Formula; Theory; Remark; Result
TbHg(100) (Pm-3m)/Ni2In3(0001) (P-3m1) junction, coincidence cell 4; r²SCAN+rVV10; -; "work per unit area to separate the interface into two free surfaces 2.64 J m⁻²; shortest interatomic distance across the interface 2.91 angstrom; contact potential across the interface -0.986 eV"
Li(110) (Im-3m)/Ti8Se3(001) (C2/m) junction; r²SCAN+rVV10; -; "work per unit area to separate the interface into two free surfaces 1.64 J m⁻²; shortest interatomic distance across the interface 2.53 angstrom; contact potential across the interface -0.514 eV"
Hf2Si(001) (I4/mcm)/SrTl(100) (Pm-3m) junction; r²SCAN+rVV10; -; "work per unit area to separate the interface into two free surfaces 2.61 J m⁻²; shortest interatomic distance across the interface 2.97 angstrom; contact potential across the interface 0.531 eV"
P-3m1 Ho2O2Se(01-11) on Pnma TlF3(010); r²SCAN+rVV10; -; "work per unit area to separate the interface into two free surfaces 1.62 J m⁻²; shortest interatomic distance across the interface 2.14 angstrom; dipole potential step across the interface -1.97 eV"
Ti3Al(10-10) (P63/mmc)/HoRh(100) (Pm-3m) junction, coincidence cell 4; r²SCAN+rVV10; -; "work per unit area to separate the interface into two free surfaces 4.72 J m⁻²; shortest interatomic distance across the interface 2.35 angstrom; contact potential across the interface -0.573 eV"
Cu(001) on top of CdF2(111); r²SCAN+rVV10; this method failed a lab check: a work of adhesion's change between two substrates; "reversible work per unit area to separate the interface into two free surfaces 0.840 J m⁻²; metal–substrate work of adhesion W_a (not exceeding 2σ_metal) 0.835 J m⁻²; Young–Dupré contact angle 126 °"
Na(111) (Im-3m)/MoC(11-20) (P-6m2) junction, coincidence cell 3; r²SCAN+rVV10; -; "work per unit area to separate the interface into two free surfaces 1.60 J m⁻²; shortest interatomic distance across the interface 2.64 angstrom; contact potential across the interface -1.71 eV"
C2/c Cu6Sn5(100) on Fm-3m VH2(110); r²SCAN+rVV10; -; "work per unit area to separate the interface into two free surfaces 1.85 J m⁻²; shortest interatomic distance across the interface 1.67 angstrom; contact potential across the interface 0.604 eV"
NiB(110) (Cmcm)/FeCo(110) (Pm-3m) junction; r²SCAN+rVV10; -; "work per unit area to separate the interface into two free surfaces 3.76 J m⁻²; shortest interatomic distance across the interface 2.24 angstrom; contact potential across the interface -0.249 eV"
YInO3(10-10) (P63cm)/ScNiSb(110) (F-43m) junction; r²SCAN+rVV10; -; "work per unit area to separate the interface into two free surfaces 1.85 J m⁻²; shortest interatomic distance across the interface 1.93 angstrom; dipole potential step across the interface -0.799 eV"
Tm(0001) (P63/mmc)/Lu(0001) (P63/mmc) junction; r²SCAN+rVV10; -; "work per unit area to separate the interface into two free surfaces 2.83 J m⁻²; shortest interatomic distance across the interface 3.41 angstrom; contact potential across the interface -0.0863 eV"
Te(10-10) (P3121)/La2O2Se(0001) (P-3m1) junction; r²SCAN+rVV10; -; "work per unit area to separate the interface into two free surfaces 0.384 J m⁻²; shortest interatomic distance across the interface 2.51 angstrom; dipole potential step across the interface 0.356 eV"
P-62m Pd2Si(10-10) on R-3 CaPdF6(12-32); r²SCAN+rVV10; this method failed a lab check: work of separation; work per unit area to separate the interface into two free surfaces 2.44 J m⁻²
ZnSiO3(100) (C2/c)/MgF2(101) (P42/mnm) junction; r²SCAN+rVV10; -; "work per unit area to separate the interface into two free surfaces 0.888 J m⁻²; shortest interatomic distance across the interface 1.99 angstrom; dipole potential step across the interface -1.53 eV"
Cu(001) on HfSiO4(101) (zircon structure); r²SCAN+rVV10; this method failed a lab check: a work of adhesion's change between two substrates; "reversible work per unit area to separate the interface into two free surfaces 1.19 J m⁻²; metal–substrate work of adhesion W_a (not exceeding 2σ_metal) 1.19 J m⁻²; Young–Dupré contact angle 114 °"
Fe3O4(100) (Fd-3m)/Pd(100) (Fm-3m) junction, coincidence cell 2; r²SCAN+rVV10; -; "work per unit area to separate the interface into two free surfaces 2.28 J m⁻²; shortest interatomic distance across the interface 2.35 angstrom; contact potential across the interface -1.20 eV"